Simulation summary

TaPdCu [P-6m2, no. 187], constrained to the TaNiCu lattice by GGA-PBEsol -> room-temperature resistivity 13 μΩ cm
Al5Ga [C2, no. 5] by r²SCAN -> E_form 0.2 eV atom⁻¹
CaP2O6 (calcium metaphosphate) [C2/m, no. 12] by PET-MAD-S 1.6 (machine-learned potential) (remark: without LO-TO splitting) -> top zone-centre optical mode 1276 cm^-1
Ga2SiS [I-42d, no. 122], [100] axis strained uniaxially by +1% by GGA-PBEsol -> calculated E_gap 1.3 eV
Be2CdPbSe4 [I-4, no. 82] by LDA -> calculated E_gap 0.6 eV
Y3SbTe2 [P-3m1, no. 164] by r²SCAN -> E_form -1.5 eV atom⁻¹
delafossite PdCoO2 by AM05 -> cell volume per atom 10 Å³ per atom
Ba2RhTaO6 [Fm-3m] by LDA -> Hill-averaged shear modulus GH 107.7 GPa, polycrystalline Young's modulus (Hill) 274.2 GPa, elastic stiffness coefficient c11 395.3 GPa, elastic stiffness coefficient c12 105.0 GPa, elastic stiffness coefficient c44 87.99 GPa
Pd3Pt5B4 [Cm, no. 8] by MACE-MPA-0 (machine-learned potential) (remark: doubtful: it relaxed to a cell whose proportions differ from the given one's by over 8%) -> Hill-averaged shear modulus GH 34.96 GPa, polycrystalline Young's modulus (Hill) 99.33 GPa, frequency of the highest optical mode at Γ in the computed cell 627.3 cm^-1, Pd2B–Pt2B mixing energy (Pnnm endmembers as reference) -23.11 meV atom⁻¹, isotropic Poisson ratio (VRH) 0.421, polycrystalline P-wave velocity 4.281 km s⁻¹
In2SnGeTe4 [P2/m, no. 10] by GGA-PBEsol -> DOS within ~0.2 eV of EF 0.431 states/eV per atom, Hill-averaged shear modulus GH 15.82 GPa, polycrystalline Young's modulus (Hill) 42.85 GPa, isotropic Poisson ratio (VRH) 0.354, polycrystalline P-wave velocity 3.234 km s⁻¹, isotropic aggregate VS 1.536 km s⁻¹
Cu4SSeTe2 [P3m1], +3% biaxial strain in the (10-10) plane, other dimensions held by HISS+SOC -> DOS within ~0.2 eV of EF 0.602 states/eV per atom
BaHfP2O8 [P-3m1, no. 164] by v2-sregTM -> me* 0.72 mₑ
AuSn2 [Pnnm, no. 58] by BEEF-vdW (remark: doubtful: it relaxed to a cell whose proportions differ from the given one's by over 8%) -> E_form -0.1 eV atom⁻¹; vs experiment: AuSn2 (ε, Pbca): formation enthalpy = -42.43 kJ/mol (273 K)
ZrSnO4 [C2/c, no. 15] by r²SCAN -> average bond length from Zr to its 8 closest atoms 2.238 Å
InAl3AsPSb2 [Cm] by SCAN+rVV10 -> cell volume per atom 26 Å³ per atom
Cd2HgZnS4 [Pmm2, no. 25] by PET-OMat-S (machine-learned potential) -> E_form -0.5 eV atom⁻¹